Computed values

RbBrF2 (No. 166)
functional: PBEsol
elastic constant C44: -0.85 GPa

Mg5SSe4 (No. 160)
functional: SevenNet-l3i5+D3(BJ) (machine-learned potential)
elastic constant C44: 12.94 GPa
Poisson's ratio (Hill average): 0.360
longitudinal speed of sound in a polycrystal: 4.749 km/s
transverse speed of sound in a polycrystal: 2.222 km/s
elastic Debye temperature: 254.3 K

SnCd3S2Se2 (No. 160)
functional: PET-MAD-S 1.6 (machine-learned potential)
elastic constant C44: 31.06 GPa
Poisson's ratio (Hill average): 0.310
longitudinal speed of sound in a polycrystal: 4.092 km/s
transverse speed of sound in a polycrystal: 2.149 km/s
elastic Debye temperature: 253.3 K

TaNbRu4Rh2 (P4/mmm)
functional: PET-OMat-S (machine-learned potential)
elastic constant C44: 166.3 GPa
Poisson's ratio (Hill average): 0.298
longitudinal speed of sound in a polycrystal: 5.724 km/s
transverse speed of sound in a polycrystal: 3.069 km/s
elastic Debye temperature: 415.7 K

Cd5S4Te (P3m1)
functional: PBEsol
elastic constant C44: 13.06 GPa
Poisson's ratio (Hill average): 0.372
longitudinal speed of sound in a polycrystal: 3.845 km/s
transverse speed of sound in a polycrystal: 1.736 km/s
elastic Debye temperature: 195.6 K

AgCN (P6mm)
functional: optB88-vdW
remark: doubtful: it relaxed to a cell whose proportions differ from the given one's by over 8%
elastic constant C44: -0.62 GPa

Mg2AgZn3 (No. 166)
functional: PET-OMat-S (machine-learned potential)
elastic constant C44: 34.76 GPa
Poisson's ratio (Hill average): 0.278
longitudinal speed of sound in a polycrystal: 4.513 km/s
transverse speed of sound in a polycrystal: 2.501 km/s
elastic Debye temperature: 320.7 K

Y3TiRu4 (P4/mmm)
functional: PET-OMat-S (machine-learned potential)
elastic constant C44: 32.94 GPa
Poisson's ratio (Hill average): 0.339
longitudinal speed of sound in a polycrystal: 4.768 km/s
transverse speed of sound in a polycrystal: 2.351 km/s
elastic Debye temperature: 297.9 K

La2NiZnC (No. 123)
functional: HSE06
elastic constant C44: 32.86 GPa
Poisson's ratio (Hill average): 0.318
longitudinal speed of sound in a polycrystal: 4.436 km/s
transverse speed of sound in a polycrystal: 2.290 km/s
elastic Debye temperature: 275.9 K

CuIn3P2S2 (No. 115)
functional: PET-OMat-S (machine-learned potential)
elastic constant C44: 38.02 GPa
Poisson's ratio (Hill average): 0.300
longitudinal speed of sound in a polycrystal: 4.615 km/s
transverse speed of sound in a polycrystal: 2.467 km/s
elastic Debye temperature: 284.4 K

Mg2NiAg (No. 225)
functional: LDA
elastic constant C44: 64.29 GPa
Poisson's ratio (Hill average): 0.342
longitudinal speed of sound in a polycrystal: 4.822 km/s
transverse speed of sound in a polycrystal: 2.365 km/s
elastic Debye temperature: 320.6 K

Cu6Te3Se (No. 146)
functional: MACE-MPA-0 (machine-learned potential)
elastic constant C44: 11.68 GPa
Poisson's ratio (Hill average): 0.366
longitudinal speed of sound in a polycrystal: 3.254 km/s
transverse speed of sound in a polycrystal: 1.497 km/s
elastic Debye temperature: 186.0 K

Ga4AlBP6 (No. 156)
functional: PET-MAD-S 1.6 (machine-learned potential)
elastic constant C44: 50.46 GPa
Poisson's ratio (Hill average): 0.240
Vickers hardness (empirical estimate): 8.358 GPa
longitudinal speed of sound in a polycrystal: 6.613 km/s
transverse speed of sound in a polycrystal: 3.867 km/s
elastic Debye temperature: 480.3 K

Hf4RuCo (No. 97)
functional: PET-OMat-S (machine-learned potential)
elastic constant C44: 13.88 GPa
Poisson's ratio (Hill average): 0.443

tetragonal zirconium oxide, at 20 GPa
functional: PET-OMAD-S (machine-learned potential)
elastic constant C44: 82.94 GPa
Poisson's ratio (Hill average): 0.313
longitudinal speed of sound in a polycrystal: 8.200 km/s
transverse speed of sound in a polycrystal: 4.280 km/s
elastic Debye temperature: 658.5 K
measured: ZrO2 (phase not stated) at ambient pressure: longitudinal speed of sound 7020 m/s (ceramic, sample density 5.70 g/cm3), transverse speed of sound 3660 m/s, or 3.66 km/s (ceramic, sample density 5.70 g/cm3); ZrO2 (tetragonal, P42/nmc) at ambient pressure: Poisson's ratio 0.31 (TZP ceramic)

ZrTiZn (I4mm)
functional: PET-OMat-S (machine-learned potential)
elastic constant C44: 76.97 GPa
Poisson's ratio (Hill average): 0.296
longitudinal speed of sound in a polycrystal: 5.074 km/s
transverse speed of sound in a polycrystal: 2.730 km/s
elastic Debye temperature: 343.6 K